First-principles data

Pb3Sn2ZnTe6 (C2/m); r2SCAN meta-GGA (remark: doubtful); mean electron mass 0.18 electron masses
Ge2H4O2SSe (Pc), at 4 GPa; r2SCAN+D3(BJ)-ATM (remark: doubtful: the result may have an error that comes from the set-up or the analysis); mean electron mass 0.86 electron masses
C6Cl2N4S2 (P21/c), at 2 GPa; r2SCAN+D3(BJ); mean electron mass 1.47 electron masses
chalcopyrite AgAlSe<sub>2</sub>; HSE06 hybrid DFT; mean electron mass 0.16 electron masses
Mg5S3Se2 (Immm); HSE06 hybrid DFT (remark: doubtful); mean electron mass 0.31 electron masses
alpha-PbO (P4/nmm); HSE06 hybrid DFT; mean electron mass 0.32 electron masses
C<sub>4</sub>H<sub>10</sub>F<sub>4</sub>SiS<sub>2</sub> (P2<sub>1</sub>/c, No. 14); r2SCAN+D3(BJ); mean electron mass 1.32 electron masses
F<sub>2</sub>INaSn (P2<sub>1</sub>/m, No. 11); TM; mean electron mass 0.73 electron masses
H2InCl5 (P1), on the lattice of H2GaCl5; GAM; mean electron mass 0.76 electron masses
Xe (Fm-3m); HSE06+D3; mean electron mass 0.45 electron masses
In<sub>3</sub>SSe<sub>2</sub> (P3m1, No. 156); HSE06+D3(BJ); mean electron mass 0.14 electron masses
C<sub>10</sub>H<sub>6</sub>O<sub>6</sub> (C2/c, No. 15); HSE06+D3(BJ); mean electron mass 3.13 electron masses
Ca2ZrO4 (I4/mmm); vdW-DF (remark: doubtful); mean electron mass 0.57 electron masses
SrZnO<sub>2</sub> (strontium zinc oxide) (R-3m, No. 166), -1% biaxial strain in the (10-10) plane; HSE06 hybrid DFT; mean electron mass 0.54 electron masses
Cs2PdBi2 (Cmcm); DFT (PBEsol); mean electron mass 0.22 electron masses
Rb<sub>3</sub>TaTe<sub>4</sub> (rubidium tantalum telluride) (I-43m, No. 217), +3.6% biaxial strain in the (001) plane; HSE06 hybrid DFT; mean electron mass 0.82 electron masses
GaAlSe<sub>3</sub> (gallium aluminum selenide) (Cmc2<sub>1</sub>, No. 36), -1% uniaxial strain along [001]; rev-vdW-DF2; mean electron mass 0.13 electron masses
Cs<sub>2</sub>SSr<sub>2</sub>Te<sub>2</sub> (C2/m, No. 12); HSE06 hybrid DFT; mean electron mass 0.31 electron masses
C<sub>4</sub>H<sub>5</sub>NO<sub>4</sub>Se (P-1, No. 2); r2SCAN+D3(BJ) (remark: doubtful); mean electron mass 2.01 electron masses
COSe (R3m), at 1 GPa; TASK (remark: doubtful); mean electron mass 1.97 electron masses
WMoSSe3 (Pm), +0.8% uniaxial strain along [010]; r2SCAN+D3(BJ) (remark: doubtful); mean electron mass 0.68 electron masses
CaO<sub>2</sub> (calcium oxide) (Pna2<sub>1</sub>, No. 33); r2SCAN meta-GGA (remark: doubtful); mean electron mass 1.95 electron masses
Lu2Cu2SrPbS6 (Amm2), +0.75% uniaxial strain along [100]; DFT (PBEsol); mean electron mass 0.62 electron masses
C10H18Br2N4S2Sn (P-1), +2.4% uniaxial strain along [010], other dimensions held; HISS (remark: doubtful: the cells may differ in a second way, such as a distortion that only some of them made, so their differences needn't come from the stated change); mean electron mass 2.14 electron masses